Relaxed structures from a DFT study of the aqueous equilibrium [Y(C3H3O4)(H2O)7]²⁺ ⇌ [Y(C3H2O4)(H2O)5]⁺ + 2 H2O + H⁺; ligand, in any protonation state: malonate

They can include metastable forms and fragments. Learned potentials proposed many of the starting structures.

A dissolved species (3 C, 17 H, 11 O and 1 Y atoms, charge +2, singlet), relaxed in B3LYP-D4 in a continuum of water:
32
pbc="F F F"
Y -0.857 -0.724 -0.11
O 1.297 -0.276 0.549
C 2.344 0.088 -0.081
O 2.718 -0.405 -1.168
C 3.159 1.204 0.554
C 2.403 2.508 0.639
O 3.084 3.44 1.292
O 1.297 2.725 0.162
H 4.088 1.389 -0.005
H 3.444 0.915 1.579
O -0.386 1.207 -1.474
O -1.58 -3.025 -0.309
O -2.392 -0.709 -1.98
O -1.057 1.225 1.326
O 0.508 -1.757 -1.772
O -3.115 -0.741 0.767
O -0.601 -1.703 2.079
H 2.581 4.278 1.303
H 0.269 1.792 -1.031
H -0.03 1.027 -2.358
H -2.089 -3.413 0.42
H -0.894 -3.676 -0.529
H -2.789 -1.563 -2.215
H -2.107 -0.312 -2.819
H -0.334 1.866 1.199
H -1.878 1.74 1.273
H 1.41 -1.332 -1.714
H 0.229 -1.714 -2.7
H -3.811 -0.344 0.219
H -3.263 -0.408 1.666
H -0.295 -1.111 2.785
H -1.351 -2.193 2.453

A dissolved species (3 C, 19 H, 12 O and 1 Y atoms, charge +2, singlet), relaxed in B3LYP-D4 in a continuum of water:
35
pbc="F F F"
Y 0.594 -0.342 0.781
O -3.008 2.313 -3.585
C -2.212 1.599 -3.009
O -1.01 2.044 -2.613
C -2.45 0.14 -2.691
C -2.067 -0.202 -1.251
O -0.872 -0.578 -1.047
O -2.927 -0.055 -0.349
H -3.507 -0.078 -2.876
H -1.825 -0.447 -3.382
O -1.539 -1.169 1.721
O 0.721 -2.761 1.086
O 2.987 -0.707 1.054
O -0.962 1.494 1.191
O 1.775 1.567 1.884
O 1.214 1.4 -0.828
O 0.763 -0.63 3.193
O 1.604 -1.521 -1.18
H -0.909 2.985 -2.854
H -2.227 -0.874 1.073
H -1.57 -2.138 1.711
H 1.349 -3.178 0.475
H 0.939 -3.099 1.969
H 3.316 -1.616 1.133
H 3.371 -0.214 1.796
H -0.663 2.367 0.891
H -1.84 1.36 0.788
H 1.355 1.9 2.693
H 1.818 2.327 1.282
H 2.002 1.201 -1.357
H 0.493 1.53 -1.475
H 1.646 -0.767 3.572
H 0.194 -1.305 3.597
H 0.983 -1.355 -1.909
H 2.464 -1.191 -1.484

A dissolved species (3 C, 15 H, 10 O and 1 Y atoms, charge +2, singlet), relaxed in B3LYP-D4 in a continuum of water:
29
pbc="F F F"
Y 1.133 0.473 0.038
O -4.87 -0.855 0.486
C -3.542 -0.84 0.389
O -2.892 -0.507 1.366
C -2.971 -1.251 -0.951
C -1.452 -1.313 -0.964
O -0.839 -0.197 -0.876
O -0.885 -2.423 -1.055
H -3.314 -0.511 -1.693
H -3.406 -2.224 -1.227
O 1.665 2.557 1.07
O 2.604 -0.198 1.806
O 1.629 -1.68 -0.749
O 0.587 2.119 -1.584
O 3.304 0.83 -0.888
O -0.283 0.123 1.856
H -0.171 0.389 2.78
H 3.566 0.306 -1.663
H 2.31 -0.895 2.413
H 1.059 3.31 0.972
H 0.008 1.867 -2.321
H 2.206 -2.271 -0.241
H 3.595 1.738 -1.069
H 3.526 -0.408 1.584
H 1.269 2.7 -1.958
H 0.754 -2.15 -0.889
H -5.302 -1.141 -0.339
H 1.947 2.558 1.999
H -1.232 -0.106 1.708

A dissolved species (3 C, 17 H, 11 O and 1 Y atoms, charge +2, singlet), relaxed in B3LYP-D4 in a continuum of water:
32
pbc="F F F"
Y -0.84 -0.697 -0.164
O 1.322 -0.25 0.5
C 2.374 0.09 -0.136
O 2.773 -0.465 -1.183
C 3.173 1.245 0.452
C 2.336 2.469 0.73
O 2.902 3.285 1.61
O 1.266 2.731 0.196
H 3.983 1.548 -0.229
H 3.644 0.917 1.392
O -0.334 1.227 -1.513
O -1.711 -2.946 -0.328
O -2.197 -0.748 -2.174
O -1.168 1.291 1.185
O 0.558 -1.833 -1.73
O -3.095 -0.691 0.73
O -0.528 -1.642 2.027
H 2.357 4.089 1.722
H 0.311 1.82 -1.064
H 0.032 1.047 -2.393
H -2.089 -3.349 0.469
H -1.094 -3.603 -0.689
H -2.936 -1.377 -2.191
H -2.558 0.092 -2.498
H -1.332 1.144 2.13
H -0.417 1.91 1.14
H 1.466 -1.418 -1.682
H 0.295 -1.844 -2.663
H -3.771 -1.178 0.232
H -3.494 0.169 0.94
H 0.085 -1.185 2.625
H -1.314 -1.849 2.557

A dissolved species with 12 outer waters (3 C, 41 H, 23 O and 1 Y atoms, charge +2, singlet), relaxed in B3LYP-D4 in a continuum of water:
68
pbc="F F F"
Y -0.099 -0.335 0.651
O 2.064 0.018 1.469
C 3.162 0.292 0.895
O 3.626 -0.35 -0.08
C 3.963 1.465 1.45
C 3.108 2.658 1.802
O 3.517 3.32 2.858
O 2.13 3.006 1.138
H 4.708 1.796 0.711
H 4.512 1.124 2.341
O 0.742 1.492 -0.731
O -0.909 -2.54 0.57
O -1.415 -0.255 -1.43
O -0.324 1.695 1.965
O 1.333 -1.575 -0.773
O -2.49 -0.08 1.298
O -0.028 -1.192 2.906
H 2.942 4.139 3.036
H 1.321 2.082 -0.199
H 1.217 1.33 -1.596
H -1.559 -2.975 1.168
H -0.899 -3.074 -0.259
H -2.297 -0.689 -1.309
H -1.619 0.68 -1.659
H -1.12 2.222 1.717
H 0.44 2.29 1.858
H 2.253 -1.216 -0.745
H 1.045 -1.709 -1.708
H -3.069 -0.553 0.651
H -2.751 0.869 1.235
H 0.481 -0.651 3.529
H -0.91 -1.335 3.327
O 1.351 -0.532 -5.118
H 0.853 -0.148 -5.857
H 2.098 -0.994 -5.531
O -0.005 -1.878 -3.12
H 0.418 -1.462 -3.903
H -0.571 -1.187 -2.705
O -1.064 -4.006 -1.748
H -0.503 -4.795 -1.781
H -0.675 -3.371 -2.394
O -2.685 2.623 0.976
H -3.307 3.323 1.221
H -2.45 2.755 0.026
O -2.801 -3.793 2.133
H -2.884 -3.055 2.783
H -2.454 -4.547 2.633
O -3.801 -1.337 -0.736
H -4.645 -1.034 -1.102
H -3.835 -2.332 -0.711
O -3.65 -4.018 -0.569
H -2.792 -4.116 -1.034
H -3.418 -4.047 0.383
O -2.655 -1.493 3.589
H -3.121 -1.132 4.358
H -2.784 -0.854 2.845
O -1.652 2.503 -1.536
H -0.705 2.375 -1.285
H -1.659 3.115 -2.286
O 2.031 1.288 -3.046
H 1.812 0.639 -3.747
H 2.989 1.16 -2.847
O 2.13 5.462 3.426
H 1.567 5.322 4.205
H 1.514 5.709 2.717
O 4.649 1.004 -2.207
H 4.406 0.493 -1.397
H 5.219 0.411 -2.72

A dissolved species with 12 outer waters (3 C, 43 H, 24 O and 1 Y atoms, charge +2, singlet), relaxed in B3LYP-D4 in a continuum of water:
71
pbc="F F F"
Y -0.194 -0.702 -0.018
O -3.69 1.757 -4.335
C -2.781 1.01 -4.01
O -1.536 1.426 -3.817
C -2.964 -0.473 -3.757
C -2.711 -0.742 -2.272
O -1.546 -1.113 -1.94
O -3.64 -0.513 -1.455
H -3.988 -0.752 -4.028
H -2.237 -1.032 -4.362
O -2.439 -1.65 0.746
O 0.081 -3.134 0.427
O 2.211 -0.987 0.389
O -1.929 1.066 0.168
O 0.796 1.235 1.094
O 0.428 1.009 -1.681
O -0.102 -1.108 2.344
O 0.96 -1.878 -1.935
H -1.474 2.443 -3.836
H -3.066 -1.271 0.083
H -2.492 -2.623 0.582
H 0.98 -3.454 0.178
H 0.067 -3.155 1.4
H 2.522 -1.907 0.237
H 2.421 -0.784 1.332
H -1.642 1.938 -0.208
H -2.72 0.803 -0.344
H 0.376 1.698 1.862
H 1.105 1.938 0.505
H 1.366 0.847 -1.963
H -0.13 0.939 -2.479
H 0.723 -0.862 2.82
H -0.874 -1.032 2.943
H 0.262 -1.768 -2.603
H 1.718 -1.352 -2.255
O 2.727 -3.676 -0.081
H 3.019 -3.948 -0.966
H 3.222 -4.233 0.54
O -0.884 3.339 -0.937
H -0.174 2.71 -1.187
H -0.533 3.877 -0.182
O 3.743 -2.798 4.125
H 4.708 -2.709 4.177
H 3.473 -3.049 5.022
O -0.365 2.655 3.079
H -1.304 2.321 3.098
H -0.042 2.634 3.992
O -2.839 1.681 2.741
H -2.881 0.785 3.141
H -2.606 1.491 1.804
O -1.348 4.005 -3.537
H -0.556 4.408 -3.926
H -1.167 3.95 -2.565
O 2.465 -0.618 3.103
H 2.805 0.201 3.494
H 2.957 -1.36 3.535
O -2.644 -1.01 3.381
H -2.777 -1.335 2.457
H -3.085 -1.646 3.964
O 5.154 1.592 -2.837
H 5.116 2.527 -2.577
H 5.992 1.272 -2.467
O -0.085 4.731 1.273
H -0.143 4.054 1.988
H 0.837 5.031 1.282
O -2.373 -4.299 -0.006
H -2.567 -4.991 0.644
H -1.403 -4.155 0.053
O 2.937 0.163 -2.047
H 3.009 -0.084 -1.103
H 3.75 0.667 -2.288
